At the r2SCAN with semicore states level, a Ga atom (bonded to 5 O at 1.82 to 2.27 Å) in amorphous oxide with a metal composition of In:Ga:Zn = 1:4:1 (undefected host, quenched structure no. 4) (remark: such values missed their lab check; a learned potential made the glass) shows a quadrupole coupling C_Q of ⁷¹Ga of -22.3 MHz.

At the PBEsol ΔSCF on HSE06 geometries level, a Si atom (bonded to 3 O at 1.61 to 1.64 Å and 1 Si at 2.39 Å; 1.2 Å from the defect's centre; 3.3 Å into the amorphous SiO2 from the interface) at an O vacancy (charge 0; 2.7 Å into the amorphous SiO2 from the interface) in a stack of SiO2 on Si(001) under 1.5% biaxial compression (remark: atoms' shifts narrowly missed their lab check; one small model of the interface; the frozen core made Si's shifts 12% too large in test molecules; includes this model's interface dipole) shows a core-level Si 2p binding-energy shift (relative to the mean line inside the Si without the defect) of 2.91 eV, an initial-state part of the Si 2p shift (relative to the mean line inside the Si without the defect) of 1.19 eV and a final-state (screening) part of the Si 2p shift (relative to the mean line inside the Si without the defect) of 1.72 eV.

According to RPBE//r2SCAN+rVV10, the removal of one surface atom as Nb(g) on Nb(110) + 4.3 I/nm² (adsorbed on the bare surface) (cell area 0.92 nm²) (remark: not checked against measurements; an upper bound) has a removal energy (at the easiest site found, with any ligands taken from the surface) of 7.49 eV.

According to PBE0-D3(BJ)//ωB97X-D3(BJ), the gas-phase dissociative electron attachment e⁻ + Ru(vtms)(CO)4 → Ru(vtms)(CO)3⁻ (rearranged) + CO (vtms: vinyltrimethylsilane) (remark: not checked against measurements) has a thermochemical threshold energy at 0 K of -0.44 eV.

According to r2SCAN+rVV10, the removal of one surface atom as HfF4(g) on fluorinated monoclinic HfO2 (001) slab, 7.6 bridging F per nm², 2.8 O per nm² replaced by 2 F each (cell area 1.05 nm²) (remark: not checked against measurements; a rebuilt layer, which a real surface needn't reach; an upper bound; the starting surface has a lower form) has a removal energy (at the easiest site found, with any ligands taken from the surface) of 5.04 eV.

According to r2SCAN+rVV10, a surface Pt atom (bonded to 9 Pt, and to Cl of the adsorbate; level with the adsorbate-free surface's top heavy atom; one of 6 alike) beside the adsorbed product of the step WCl4* → WCl3* + Cl* (earlier: WCl5 dissociates at its bond to Cl) on bare Pt(111) surface (adsorption density 0.94 nm⁻²) (remark: the program warned about the relaxation's electronic state; the product may have lower forms) has a shortest bond length Pt-Pt of 2.70 Å, a longest bond length Pt-Pt of 3.02 Å and a bond length Pt-Cl (to the adsorbate) of 2.50 Å.

According to RPBE on rescaled r2SCAN geometries, an extra N atom in amorphous Ti35Si22N43 (in one cell, at the most stable site, with nearby atoms Si 1.75, Si 1.76, Si 1.77, Ti 2.26 Å away, without zero-point energy) (remark: not checked against measurements; a most stable site has a host atom moved to another place, and a lower one may have been missed; a learned potential made the glass) has a solution energy at the most stable site (per atom, from N2 gas) of -1.32 eV.

According to RPBE//rev-vdW-DF2, the reaction AlF2* → AlF* + F* on Al-terminated D023-ZrAl3(110) has an activation barrier from the adsorbed reactant of 0.52 eV.

According to ωB97M-V/SMD//B3LYP-D4 with no outer waters, [WO2F(OH)3]³⁻(aq) (distorted octahedron, spin multiplicity 2) has an intrinsic atomic orbital charge on W of 1.82 e, an intrinsic atomic orbital charge on the F ligand of -0.75 e, a mean intrinsic atomic orbital charge per oxo ligand of -1.04 e, a mean intrinsic atomic orbital charge per hydroxide ligand of -0.67 e, an intrinsic atomic orbital charge on the most positive H of 0.360 e and a spin population on W of 0.85.

According to PBE0-D3(BJ)//ωB97X-D3(BJ), the gas-phase protolysis TiBr3I + HI → TiBr2I2 + HBr (remark: the same calculation in ωB97M-V missed its lab check on transition metals' reaction enthalpies) has a reaction enthalpy at 298 K of 8.6 kJ/mol.

At the PBEsol on rescaled r2SCAN geometries level, O at an interstitial site in NbC (space group Fm-3m) (host C forced off its site and replaced there by O, exposed to 1 bar H2O + 1 bar H2, compound formation suppressed) (remark: not checked against measurements; the defect's cell may have distorted, which slightly raises its energy) shows a log10 of the solubility in O atoms per host atom (100 °C) of -53.0, a log10 of the solubility in O atoms per host atom (400 °C) of -29.7 and a log10 of the solubility in O atoms per host atom (800 °C) of -18.7.

According to LAK on r2SCAN geometries, an O atom (bonded to 1 In and 3 Zn at 1.97 to 2.09 Å) in amorphous indium zinc oxide with an atomic In:Zn ratio of 5:1 (undefected host, quenched structure no. 3) (remark: such values missed their lab check; a learned potential made the glass; the sign means little, as η is near 1) has a quadrupole coupling C_Q of ¹⁷O of 2.63 MHz.

According to r2SCAN+rVV10 on r2SCAN geometries, cleavage along a (111) plane doped with P at Ir sites in Ir (space group Fm-3m) (P areal density 3.91 nm⁻², i.e. 1 per 4 in-plane primitive cells, uncharged cell, interlayer spacing 2.22 Å at the cut) (remark: not checked against measurements) has a change in the rigid work of separation per P atom (from the pure crystal's) of -1.41 eV, a peak traction (in rigid separation, estimated at r2SCAN's peak opening) of 37.1 GPa and a relative change in the peak traction (from the pure crystal's, estimated at r2SCAN's peak opening) of -17.6 %.

According to r2SCAN+rVV10, the band of the bend of GeH bonded to Ge and two Si (2 modes per cell) at the reacting site after the step SbH3(g) → SbH2* + H* (at the two atoms of one dimer (bare Ge and bare Ge)) on otherwise hydrogen-saturated 2×1 silicon (001) surface (simulation cell of 2.4 nm²) (remark: not checked against measurements; the product may have lower forms) has an infrared intensity (per cell, field normal to the surface) of 0.5 km/mol.

At the RPBE + transition-state theory with a kT/h prefactor level, a Si dangling bond (backed by three Si, a centre of the Pb family) near the interface of SiO2 on Si0.75Ge0.25(110) pseudomorphic to Si (0.9 Å into the Si0.75Ge0.25 from interface 1, total charge 0, reaction: Si-H → bare Si + H on a nearby anion) (remark: one path at one site in one model; the same calculation in HSE06 missed its lab check) shows a log10 of the zero-point-corrected forward rate per second (at 125 °C) of -10.5 and a log10 of the zero-point-corrected forward rate per second (at 400 °C) of -0.7.

According to HISS, V_O containing one H in amorphous In_1Ga_1Sn_1O_x (Fermi level at the conduction-band minimum, relative to ½O2 and ½H2) (remark: a learned potential made the glass; not checked against measurements; some of its traps are shallow in r2SCAN, and may ionise in a larger cell; at some sites another trap is over 1 eV lower) has a standard deviation over sites of the formation energy (charge -1) of 0.66 eV.

At the r2SCAN meta-GGA level, Mg diffusion along the Σ3(111)[1-10] symmetric tilt GB in bcc Mo (remark: this method missed its lab check) shows a segregation energy from its most stable site in bulk Mo (negative if bound) of -0.63 eV.

According to r2SCAN ΔSCF on r2SCAN+rVV10 geometries, a C atom (bonded to 3 H and O) of intact adsorbed MeOH on bare GaN(10-10) (coverage 1.01 per nm²) (remark: not checked against measurements; at best metastable, as a reacted form is lower) has a core-level C 1s binding-energy shift (relative to C bonded to 3 H and O in gaseous MeOH) of -0.35 eV, an initial-state part of the C 1s shift (relative to C bonded to 3 H and O in gaseous MeOH) of 1.43 eV and a final-state (screening) part of the C 1s shift (relative to C bonded to 3 H and O in gaseous MeOH) of -1.78 eV.

According to TASK, N on Si's site near the interface of Si4O5N2 on Si(001) (2.1 Å into the Si from interface 1) (remark: one site in one model; shallow levels aren't counted; includes a wider rearrangement of the stack) has a stable charge with the Fermi level at the VBM of Si of 1 e and a stable charge with the Fermi level at the CBM of Si of -1 e.

According to LAK on r2SCAN geometries, In2O3 (Ia-3) doped with cerium to 9.5×10²⁰ cm⁻³ (3.12% of the indium sites) (uncharged dopants in a regular array, each next to 6 oxygen atoms, r2SCAN lattice as before doping, point symmetry 2 at the dopant, SOC ignored) (remark: the same calculation in HSE06 missed its lab check; another form is close in energy, and other methods may prefer it; dopant states pin the Fermi level, so the carrier count is an estimate) has a Fermi level above the valence band edge of 2.692 eV, a rise of the absorption edge of 0.785 eV, an optical effective mass of the electrons of 0.328 m_e and a unscreened plasma energy of 1.19 eV.

According to HSE06//r2SCAN+rVV10, the removal of one surface atom as InCl(g) on initially bare In0.5Ga0.5As(110), after adsorbing 4.1 Cl per nm² (1.46 nm² cell) (remark: not checked against measurements; a rebuilt layer, which a real surface needn't reach; an upper bound; the alloy is an ordered stand-in) has a removal energy (at the easiest site found, with any ligands taken from the surface) of 2.37 eV.

At the HSE06 ΔSCF on r2SCAN+rVV10 geometries level, a surface O atom (bonded to H and 2 La, and to Al of the adsorbate; donating an H bond to O; 0.2 Å above the adsorbate-free surface's top heavy atom) beside the adsorbed product of the step O-H* + AlMe2Cl → O-AlMeCl* + CH4 on hydroxylated hexagonal La2O3(0001) surface at a coverage of 10.0 OH nm⁻² (adsorption density 0.83 nm⁻²) (remark: its lab check passed, but had no case like this; one of several forms of this termination; the surface is metastable, as it has a lower form; the substrate's O line converged slowly; the product may have lower forms; a little less sure, as it converged slowly) shows a core-level O 1s binding-energy shift (relative to the substrate's own line) of 3.16 eV.

According to r2SCAN+rVV10//rev-vdW-DF2, the Me-amd → CH3NC(CH3)NCH2 + H step on Cu(111), with all species adsorbed (Me-amd: N,N'-dimethylacetamidinate) (remark: the same calculation in rev-vdW-DF2 missed its lab check) has an activation barrier from the adsorbed reactant of 1.18 eV.

According to CCSD(T)//ωB97X-D3(BJ), the gas-phase dissociative electron attachment e⁻ + GeMe2(OMe)2 → GeMe(OMe)2 + CH3⁻ (remark: not checked against measurements) has a thermochemical threshold energy at 0 K of 3.47 eV.